With RPBE+D4, we obtain for migration of H atoms through the bulk molybdenum lattice (remark: the same calculation in r2SCAN missed its lab check) a relative energy of substitutional H, referenced to the most stable H state there of 2.29 eV and an interstitial hydrogen energy relative to the most stable hydrogen state there of 0.00 eV.